At the DFT (r2SCAN) level, Zn2Au2Pd (R-3m) shows an E_f of -0.33 eV per atom. At the DFT (r2SCAN) level, neutral interstitial C in Pd3Pt12Ru (P4/mmm) (supercell of 32 atoms) shows an electronic density of states near the Fermi level (within about 0.4 eV) of 1.387 states/eV per atom. According to MS0, Zn4Cu4Hf (I4/mmm) has an electronic density of states near the Fermi level (within about 0.4 eV) of 0.322 states/eV per atom. At the DFT (LDA) level, a neutral Te vacancy defect (site 2 of 4) in Sb6S2Te7 (P-1) (30-atom supercell, referenced to the pure elements) shows a defect formation energy of 1.46 eV.